First-principles data

According to optB88-vdW//r2SCAN+rVV10, tricarbonyl(cycloheptatriene)molybdenum adsorbed on a full inhibitor layer of aniline (bound by aniline → C6H6N* + ½ H2; 4.5 per nm²), less one molecule per cell, on clean TiN(100) (1.78 nm² surface unit cell) (remark: not checked against measurements; its electronic state is in doubt) has an energy of molecular adsorption, with negative values meaning bound of -1.02 eV. According to transition-state theory on r2SCAN+rVV10, bis(ethylcyclopentadienyl)ruthenium adsorbed on a full inhibitor layer of benzoic acid (bound by PhCOOH + OH* → C7H5O2* + H2O; 3.4 per nm²), less one molecule per cell, on amorphous SiO2 with 4.1 OH/nm² (1.45 nm² slab cell, gas phase at 10 Pa) (remark: not checked against measurements; one patch of a glass that a learned potential made; the slab has a lower form; with estimated vibrations) has a log10 θeq of the intact molecule at 250 °C, neglecting reactions of -3.2. According to transition-state theory on optB88-vdW//r2SCAN+rVV10, the reaction [C6H6N]* + WOCl4 → Cl* + [C6H6N]WOCl3* at a full inhibitor layer of aniline (bound by aniline → C6H6N* + ½ H2; 2.7 per nm²) on bare W(110) surface (1.48 nm² slab cell, gas phase at 10 Pa) (remark: not checked against measurements; each molecule is taken to wait as the bound ion; the adsorbed precursor is ionized, so this holds only at about one per cell; the product can fall back, so it assumes a further step that takes 1 s; with estimated vibrations) has a log10 of the net rate per site in s⁻¹ at 250 °C, ignoring competing reactions of -5.0, a log10 of the net rate per site in s⁻¹ at 400 °C, ignoring competing reactions of -4.3 and a log10 of the net rate per site in s⁻¹ at 550 °C, ignoring competing reactions of -5.6. According to transition-state theory on HSE06-D3(BJ)//r2SCAN+rVV10, the reaction O-H* + Ru(tmm)(CO)3 → O-Ru(CO)3(tmm·H)* (Ru(tmm)(CO)3 = tricarbonyl(trimethylenemethane)ruthenium) at a full inhibitor layer of butanethiol (bound by BuSH + OH* → C4H9S* + H2O; 5.7 per nm²), less one molecule per cell, on wurtzite CoO(0001) with 5.7 bridging OH per nm² (a model of cobalt's native oxide) (1.40 nm² cell, gas at 10 Pa) (remark: not checked against measurements; a higher saddle may lie on the way; from a constrained structure, not a true saddle; other bonds change too; with estimated vibrations) has a log10 of the reverse rate constant in s⁻¹ at 250 °C of -4.5. According to HSE06-D3(BJ)//r2SCAN+rVV10, H2 adsorbed on AlN(0001), with NH2 on three in four of the top Al atoms and NH3 on the rest, carrying the product of Mo(PhEt)2 → Mo(PhEt)* + PhEt (1.00 nm² cell) (remark: not checked against measurements; its electronic state is in doubt; the polar slab has an unscreened field; the precursor's own reaction is doubtful) has an energy of molecular adsorption, with negative values meaning bound of -0.09 eV. According to rev-vdW-DF2//r2SCAN+rVV10, the reaction Ru(EtCp)2 → C14H17Ru* + H* (by C-H scission; Ru(EtCp)2 = bis(ethylcyclopentadienyl)ruthenium) at a full inhibitor layer of (dimethylamino)dimethyl(octyl)silane (bound by SiMe2(nOct)(NMe2) → SiC12H28N* + ½ H2; 1.3 per nm²) on bare Cu(111) (1.48 nm² cell) (remark: not checked against measurements; the inhibitors move aside, over an unknown barrier) has a reaction energy to the adsorbed products, relative to the separated reactants of 0.31 eV. According to transition-state theory on r2SCAN+rVV10, bis(ethylcyclopentadienyl)ruthenium adsorbed on a full inhibitor layer of butanethiol (bound by BuSH + NH2* → C4H9S* + NH3; 3.4 per nm²), less one molecule per cell, on Si(100)-(2×1), with one NH2 and one H on each dimer, and every NH2 on the same side of the row (1.18 nm² cell) (remark: not checked against measurements; crowded by its periodic images; with estimated vibrations) has a kB T² d ln k_des/dT for molecular desorption at 250 °C of 0.98 eV, a log₁₀ of the Arrhenius prefactor for desorption of the intact molecule, in s⁻¹, at 250 °C of 18.2, a log10 of the rate coefficient for molecular desorption in s⁻¹ at 150 °C of 6.5, a log10 of the rate coefficient for molecular desorption in s⁻¹ at 250 °C of 8.8 and a log10 of the rate coefficient for molecular desorption in s⁻¹ at 350 °C of 10.3. At the r2SCAN+rVV10 level, the reaction Hf(NEtMe)4 → C12H31HfN4* + H* (by C-H scission; Hf(NEtMe)4 = tetrakis(ethylmethylamido)hafnium) on bare Co(0001) surface (1.47 nm² surface unit cell) (remark: not checked against measurements) shows a reaction energy to the adsorbed products relative to the separated reactants (annealed surface) of -2.79 eV. According to transition-state theory on rev-vdW-DF2//r2SCAN+rVV10, Co(CO)3(NO) adsorbed on a full inhibitor layer of (dimethylamino)trimethylsilane (bound by SiMe3(NMe2) → SiC5H14N* + ½ H2; 1.9 per nm²), less one molecule per cell, on bare Ru(0001) (1.57 nm² cell) (remark: not checked against measurements; with estimated vibrations) has a kB T² d ln k_des/dT for molecular desorption at 250 °C of 3.30 eV, a log10 of the rate coefficient for molecular desorption in s⁻¹ at 150 °C of -19.7, a log10 of the rate coefficient for molecular desorption in s⁻¹ at 250 °C of -12.2 and a log10 of the rate coefficient for molecular desorption in s⁻¹ at 350 °C of -7.1. At the transition-state theory on r2SCAN+rVV10 level, HfCl4 adsorbed on a full inhibitor layer of aniline (bound by aniline → C6H6N* + H*; 3.6 per nm²), less one molecule per cell, on clean CoSi2(111) terminated by a Si-Co-Si trilayer (1.10 nm² slab cell, gas phase at 10 Pa) (remark: not checked against measurements; with estimated vibrations) shows a log10 θeq of the intact molecule at 250 °C, neglecting reactions of -1.3. At the transition-state theory on rev-vdW-DF2//r2SCAN+rVV10 level, H2 adsorbed on hydroxylated monoclinic ZrO2(-111), with 4.5 bridging OH per nm², carrying the product of O-H* + Mo(NMe2)4 → O-Mo(NMe2)3* + HNMe2 (1.33 nm² slab cell, gas phase at 10 Pa) (remark: not checked against measurements; a bond of the adsorbed molecule is much longer than in the gas; includes a rearrangement of the surface; the precursor's own reaction is doubtful) shows a log10 θeq of the intact molecule at 250 °C, neglecting reactions of -9.9. According to transition-state theory on r2SCAN+rVV10, the reaction O-H* + Hf(NMe2)4 → O-Hf(NMe2)3* + HNMe2 (Hf(NMe2)4 = tetrakis(dimethylamido)hafnium) at a full inhibitor layer of 1-octanethiol (bound by OctSH + OH* → C8H17S* + H2O; 4.2 per nm²) on amorphous HfO2 with 6.7 OH/nm² (1.19 nm² slab cell, gas phase at 10 Pa) (remark: not checked against measurements; from a constrained structure, not a true saddle; one patch of a glass that a learned potential made; the final products' energy is unknown; with estimated vibrations) has a log10 of the net rate per site in s⁻¹ at 150 °C, ignoring competing reactions of -56.7, a log10 of the net rate per site in s⁻¹ at 250 °C, ignoring competing reactions of -46.9 and a log10 of the net rate per site in s⁻¹ at 350 °C, ignoring competing reactions of -40.2. According to rev-vdW-DF2//r2SCAN+rVV10, the reaction O-H* + Si(nPr)Cl3 → O-Si(nPr)Cl2* + HCl (Si(nPr)Cl3 = trichloro(propyl)silane) on amorphous Al2O3 with 7.2 OH per nm² (1.11 nm² cell) (remark: r2SCAN+rVV10 missed its lab check on barriers; a lower path may exist; an adduct forms first, over the path's highest saddle; one patch of a glass that a learned potential made; other bonds change too; the slab has a lower form) has a transition-state energy (relative to the separated reactants, after an earlier step) of -0.57 eV. According to transition-state theory on rev-vdW-DF2//r2SCAN+rVV10 (no better than guessing on published processes), the initial uptake of tricarbonyl(2,3-dimethylbutadiene)ruthenium with no inhibitor on bare Ru(0001) versus β-Si3N4(0001) with 6.0 Cl and 6.0 NH per nm² (under 10 Pa of precursor) (remark: this method missed its lab check on sticking probabilities; first steps on ideal surfaces, not a film's selectivity; this approach missed its lab check on selectivity; uptake on Ru(0001) may be too high) has a log10(r(Ru(0001))/r(chlorinated Si3N4)) at 150 °C of 20.1, a log10(r(Ru(0001))/r(chlorinated Si3N4)) at 250 °C of 17.1 and a log10(r(Ru(0001))/r(chlorinated Si3N4)) at 350 °C of 15.0. At the transition-state theory on ωB97M-V//r2SCAN+rVV10 level, H2 adsorbed on β-Si3N4(0001) with 6.0 OH and 6.0 NH per nm², carrying the product of O-H* + Mo(NtBu)2(NMe2)2 → O-Mo(NtBu)2(NMe2)* + HNMe2 (1.50 nm² surface unit cell) (remark: not checked against measurements; the precursor's own reaction is doubtful; the slab has a lower form) shows a log10 of the rate coefficient for molecular desorption in s⁻¹ at 150 °C of 12.9, a log10 of the rate coefficient for molecular desorption in s⁻¹ at 250 °C of 12.9, a log10 of the rate coefficient for molecular desorption in s⁻¹ at 350 °C of 12.9 and a log10 of the rate coefficient for molecular desorption in s⁻¹ at 450 °C of 12.8.